Computed values

1. the reaction IrCp(CO)2* + O* → IrCp(CO)* + CO2* on Ir(111) precovered with 5.0 O per nm², 1.61 nm² cell: harmonic transition-state theory on r²SCAN+rVV10//rev-vdW-DF2 (remark: the same calculation in rev-vdW-DF2 missed its lab check on clean surfaces' barriers; an adsorbate's ring lies on the surface, and has nearly left its metal; may be too fast, as any rise to the separated fragments isn't counted) 200 °C forward rate constant per site at unit coverages, log10(k/s⁻¹) -6.3, 300 °C forward rate constant per site at unit coverages, log10(k/s⁻¹) -2.8, 400 °C forward rate constant per site at unit coverages, log10(k/s⁻¹) -0.3
2. the reaction Ru(MeCp)2* + H* → Ru(MeCp)* + MeCpH* on Ru(0001) precovered with 10.1 H per nm², 1.59 nm² cell, MeCpH: 1-methylcyclopentadiene: harmonic transition-state theory on rev-vdW-DF2 (remark: this method missed its lab check on clean surfaces' barriers; the search may have missed a lower arrangement of the layer; the path may rise further; only an estimate, as no saddle converged; may be too fast, as any rise to the separated fragments isn't counted) 200 °C forward rate constant per site at unit coverages, log10(k/s⁻¹) 0.7, 300 °C forward rate constant per site at unit coverages, log10(k/s⁻¹) 2.8, 400 °C forward rate constant per site at unit coverages, log10(k/s⁻¹) 4.2
3. decomposition of surface-bound Mo(CH2CHCHCH2)3 to surface-bound Mo(CH2CHCHCH2)2(CH2CHCCH2) and H on Mo(110) with 1.7 coadsorbed CH2CHCHCH2 per nm², surface cell area 1.75 nm²: harmonic transition-state theory on rev-vdW-DF2 (remark: this method missed its lab check on clean surfaces' barriers; may be too fast, as any rise to the separated fragments isn't counted) log10 k_fwd (s⁻¹) at 200 °C 6.9, log10 k_fwd (s⁻¹) at 300 °C 7.9, log10 k_fwd (s⁻¹) at 400 °C 8.7
4. reaction TiI4* + SiCl3* → TiI3* + SiCl3I* on the Si/Ti-terminated Ti5Si3(0001) surface: harmonic transition-state theory on rev-vdW-DF2 (remark: this method missed its lab check on barriers; the program warned about an electronic state; the barrier may be too low, as DFT didn't follow the whole path) 200 °C forward rate constant per site at unit coverages, log10(k/s⁻¹) -4.3, 300 °C forward rate constant per site at unit coverages, log10(k/s⁻¹) -1.4, 400 °C forward rate constant per site at unit coverages, log10(k/s⁻¹) 0.7, log10(k_rev/s⁻¹) at 300 °C, per site at unit coverages 0.4
5. the reaction cyclo[C(CH3)(O)CHCHCHCH]* + O* → cyclo[C(CH3)(O)CHCCHCH]* + OH* on Rh(100): harmonic transition-state theory on r²SCAN+rVV10//rev-vdW-DF2 (remark: the same calculation in rev-vdW-DF2 missed its lab check on barriers) 200 °C forward rate constant per site at unit coverages, log10(k/s⁻¹) -2.2, 300 °C forward rate constant per site at unit coverages, log10(k/s⁻¹) 0.4, 400 °C forward rate constant per site at unit coverages, log10(k/s⁻¹) 2.2, log10(k_rev/s⁻¹) at 300 °C, per site at unit coverages 3.9
6. reaction Co(iPr-dad)2* → Co(CH3CH(CH3)NCHCNCH(CH3)CH3)(iPr-dad)* + H* on Si-terminated CoSi2(111) precovered with 16.1 Si per nm², 1.49 nm² cell, iPr-dad: 1,4-diisopropyl-1,4-diazabutadiene: harmonic transition-state theory on optB88-vdW//rev-vdW-DF2 (remark: the same calculation in rev-vdW-DF2 missed its lab check on clean surfaces' barriers; the barrier may be too high, as the path starts above the reactants' lowest state; may be too fast, as any rise to the separated fragments isn't counted) log10 k_fwd (s⁻¹) at 200 °C 2.5, log10 k_fwd (s⁻¹) at 300 °C 4.2, log10 k_fwd (s⁻¹) at 400 °C 5.4, log10 of the reactive sticking coefficient at 300 °C -1.2
7. surface step Co(CH2CHCH2)(CO)3(ads) → Co(CH2CHCH2)(CO)2(ads) + CO(ads) on Co/Si-terminated CoSi(100) with a preadsorbed N(CH3)2 coverage of 2.6 nm⁻², surface cell area 1.56 nm²: harmonic transition-state theory on optB88-vdW//rev-vdW-DF2 (remark: the same calculation in rev-vdW-DF2 missed its lab check on clean surfaces' barriers; an adsorbed state may be short-lived; may be too fast, as any rise to the separated fragments isn't counted) log10 k_fwd (s⁻¹) at 200 °C 12.1, log10 k_fwd (s⁻¹) at 300 °C 12.4, log10 k_fwd (s⁻¹) at 400 °C 12.5
8. reaction Cu(hfac)2* → Cu(hfac)* + hfac* on Al/Cu-terminated η2-CuAl(001) (axes b < c < a), hfac: hexafluoroacetylacetonate: harmonic transition-state theory on r²SCAN+rVV10//rev-vdW-DF2 (remark: the same calculation in rev-vdW-DF2 missed its lab check on barriers; it probably has a faster way to split; an earlier saddle may be higher) log10 k_fwd (s⁻¹) at 200 °C 7.2, log10 k_fwd (s⁻¹) at 300 °C 8.2, log10 k_fwd (s⁻¹) at 400 °C 8.9, log10(k_rev/s⁻¹) at 300 °C, per site at unit coverages -3.1, log10 of the reactive sticking coefficient at 300 °C 0.0
9. the reaction C2H4* → 2 CH2* on Al-terminated D023-ZrAl3(110): harmonic transition-state theory on optB88-vdW//rev-vdW-DF2 (remark: the same calculation in rev-vdW-DF2 missed its lab check on barriers) log10 k_fwd (s⁻¹) at 200 °C -4.2, log10 k_fwd (s⁻¹) at 300 °C -1.1, log10 k_fwd (s⁻¹) at 400 °C 1.1, log10(k_rev/s⁻¹) at 300 °C, per site at unit coverages -7.1, log10 of the reactive sticking coefficient at 300 °C -8.6
10. the reaction cyclo[CH(SiCl2)CHCHCHCH]* → cyclo[CH(SiCl)CHCHCHCH]* + Cl* on Si-terminated Mo5Si3(110): harmonic transition-state theory on rev-vdW-DF2 (remark: this method missed its lab check on barriers; the barrier may be too low, as DFT didn't follow the whole path) log10 k_fwd (s⁻¹) at 200 °C 8.3, log10 k_fwd (s⁻¹) at 300 °C 9.1, log10 k_fwd (s⁻¹) at 400 °C 9.7, log10(k_rev/s⁻¹) at 300 °C, per site at unit coverages 5.9
11. reaction Al(C2H5)3* → Al(C2H5)2* + C2H5* on Al/Ir-terminated IrAl(110) precovered with 9.8 F per nm², surface cell area 1.02 nm²: harmonic transition-state theory on rev-vdW-DF2 (remark: this method missed its lab check on clean surfaces' barriers; the surface itself rearranges; an adsorbed state may be short-lived; it may split as it lands; the layer has a lower arrangement that the search missed; the saddle has no imaginary mode on a rigid slab; the search may have missed a lower arrangement of the layer; may include a further rebuilding of the surface; may be too fast, as any rise to the separated fragments isn't counted) log10 k_fwd (s⁻¹) at 200 °C 12.6, log10 k_fwd (s⁻¹) at 300 °C 12.6, log10 k_fwd (s⁻¹) at 400 °C 12.6
12. TaF5* → TaF4* + F* on TaSi2(10-12), Si-terminated, 3.9 N(CH3)2 nm⁻² precoverage, surface cell area 1.53 nm²: harmonic transition-state theory on optB88-vdW//rev-vdW-DF2 (remark: the same calculation in rev-vdW-DF2 missed its lab check on clean surfaces' barriers; the layer rearranges into a higher form than its reference, and a lower one may exist; may be too fast, as any rise to the separated fragments isn't counted) log10 k_fwd (s⁻¹) at 200 °C -1.8, log10 k_fwd (s⁻¹) at 300 °C 0.3, log10 k_fwd (s⁻¹) at 400 °C 1.8, log10 of the probability of reaction per impinging gas molecule at 300 °C, provided the layer does not block it -12.1
13. the reaction Ru(acac)3* → Ru(acac)2* + acac* on Al-terminated RuAl(100) precovered with 22.3 Ru per nm², 1.61 nm² cell, acac: acetylacetonate: harmonic transition-state theory on rev-vdW-DF2 (remark: this method missed its lab check on clean surfaces' barriers; the barrier may be too high, as the path starts above the reactants' lowest state; the search may have missed a lower arrangement of the layer; only an estimate, as no saddle converged; may be too fast, as any rise to the separated fragments isn't counted) log10 k_fwd (s⁻¹) at 200 °C 8.1, log10 k_fwd (s⁻¹) at 300 °C 9.0, log10 k_fwd (s⁻¹) at 400 °C 9.6, log10 of the reactive sticking coefficient at 300 °C 0.0
14. reaction Ni(EtCp)2* → Ni(EtCp)* + (EtCp)* on Ni/Si-terminated NiSi(111) precovered with 2.6 H per nm², surface cell area 1.54 nm²: harmonic transition-state theory on r²SCAN+rVV10//rev-vdW-DF2 (remark: the same calculation in rev-vdW-DF2 missed its lab check on clean surfaces' barriers; DFT didn't follow the whole path; may be too fast, as any rise to the separated fragments isn't counted) log10 k_fwd (s⁻¹) at 200 °C 0.7, log10 k_fwd (s⁻¹) at 300 °C 2.9, log10 k_fwd (s⁻¹) at 400 °C 4.4
15. reaction AlH3(N(CH3)3)* → AlH3* + N(CH3)3* on Al/Ni-terminated NiAl(110) precovered with 0.6 iPr-amd per nm², 1.64 nm² cell, iPr-amd: N,N'-diisopropylacetamidinate: harmonic transition-state theory on RPBE//rev-vdW-DF2 (remark: only an estimate, as no saddle converged; may be too fast, as any rise to the separated fragments isn't counted) log10 k_fwd (s⁻¹) at 200 °C 5.8, log10 k_fwd (s⁻¹) at 300 °C 7.1, log10 k_fwd (s⁻¹) at 400 °C 7.9, log10 of the probability of reaction per impinging gas molecule at 300 °C, provided the layer does not block it -2.3
16. the reaction CH3C(CH2)CH3* → CH3C(CH2)CH2* + H* on Al/Cu-terminated θ-CuAl2(101): harmonic transition-state theory on r²SCAN+rVV10//rev-vdW-DF2 (remark: the same calculation in rev-vdW-DF2 missed its lab check on barriers) log10 k_fwd (s⁻¹) at 200 °C 7.8, log10 k_fwd (s⁻¹) at 300 °C 8.5, log10 k_fwd (s⁻¹) at 400 °C 9.1, log10 of the reactive sticking coefficient at 300 °C -2.5